Simulation summary

According to DFT (r2SCAN), uranium platinum silicide (UPtSi) (space group Pnma, no. 62) (without spin polarization) has a ρ of 13.98 g/cm^3, a cohesive energy of 5.92 eV per atom and a D(EF) of 1.824 per eV per atom.
At the DFT (r2SCAN) level, niobium tin carbide MAX phase shows an atomic volume of 15.9 Å³/atom.
At the DFT (r2SCAN) level, C1 Hf1 N1 Ti1 (space group R3m, no. 160) shows a ρ of 9.55 g/cm^3, a cohesive energy of 7.35 eV per atom and a D(EF) of 0.30 per eV per atom.
According to DFT (r2SCAN), CsPdPb intermetallic (space group P4_2/mmc, no. 131) has an atomic volume of 38.8 Å³/atom.
According to DFT-PBE, P1 Rb1 S4 Sr1 (space group P2_1, no. 4) has a magnetic moment per atom of 0.00 μB/atom.
According to r2SCAN+rVV10, potassium cobalt scandium oxide (KCo2ScO4) (space group P-3m1, no. 164) has an atomic volume of 12.4 Å³/atom.
According to hybrid DFT (HSE06), Fe4 O1 S3 (space group P4mm, no. 99) has a calculated energy gap of 1.32 eV.
According to PBEsol+DMFT at 600 K with a fixed double counting, paramagnetic, barium titanium iron arsenide (BaTiFeAs2) (space group I-4m2, no. 119) (double counting: fixed, kelvin: 600) has a charge gap of the paramagnetic DMFT solution of 0.0 eV, a maximum single-axis long-lived local moment of the paramagnetic phase from DMFT of 2.1 Bohr magnetons and a maximum DMFT instantaneous local moment √⟨m_z²⟩ of 2.49 Bohr magnetons.
According to hybrid DFT (HSE06), Bi2 Ge2 Te5 (space group P3m1, no. 156) has a calculated energy gap of 0.48 eV.
According to hybrid DFT (HSE06), magnesium zinc sulfide (Mg3ZnS4) (space group P-43m, no. 215) has an atomic volume of 22.0 Å³/atom.
According to DFT (r2SCAN), rock-salt cesium fluoride (space group Fm-3m, no. 225) has a ρ of 4.64 g/cm^3 and a cohesive energy of 3.64 eV per atom. As measured, it has a density of 4.64 g/cm³ (single crystal) and a cohesive energy of 3.6 eV per atom (from formation heats).
At the r2SCAN+rVV10 level, tin vanadium fluoride (SnVF8) (space group C2/m, no. 12) shows a shear modulus G of 46 GPa and a modulus of elasticity of 109 GPa.
According to DFT (r2SCAN), LiNiIn2 (space group Fm-3m) has an E_form of -0.27 eV per atom.
According to r2SCAN+U, manganese molybdate (space group P6_3mc, no. 186) has a calculated energy gap of 3.57 eV.
At the DFT (r2SCAN) level, Ba1 Cl1 Cs3 F4 (space group I4/mcm, no. 140) shows a calculated smallest direct band-gap energy Eg,dir of 4.93 eV.
According to DFT (r2SCAN), rubidium lithium yttrium fluoride (RbLi2YF6) (space group P2_1/m, no. 11) has an E_form of -3.60 eV per atom.
At the hybrid DFT (HSE06) level, perovskite CaTcO3 shows a site magnetic moment (max.) of 1.63 Bohr magnetons, a μ0M of 0.00 T and an energy gain of the FM state over the most stable alternative spin configuration of -198 meV per magnetic atom.
According to hybrid DFT (HSE06), Bi2Se2S (space group Pnma) has a calculated energy gap of 1.71 eV.
According to DFT (r2SCAN), MnRuAl2 intermetallic (space group Fm-3m, no. 225) has a site magnetic moment (max.) of 3.39 Bohr magnetons, a μ0M of 0.72 T and an absolute spin polarisation at the Fermi level of 18 %.
At the DFT (r2SCAN) level, cubic Laves phase cerium dialuminide shows a ρ of 5.09 g/cm^3. Measurements on it find a density of 4.924 g/cm³ (X-ray density).
According to DFT (r2SCAN), potassium bismuth iron oxide (K2BiFeO6) (space group Fm-3m, no. 225) has an E_form of -1.21 eV per atom.
According to DFT-PBE, sodium zinc sulfide (Na2ZnS2) (space group Ibam, no. 72) has a magnetic moment per atom of 0.00 μB/atom.
According to r2SCAN+rVV10, RbBrCl2 (space group Pnma) has a ρ of 3.26 g/cm^3, an energy relative to competing phases of -69 meV atom⁻¹ and a cohesive energy of 2.53 eV per atom.
According to DFT (r2SCAN), Ba2 Cl2 O4 Pd3 (space group I4/mmm, no. 139) has an atomic volume of 20.8 Å³/atom.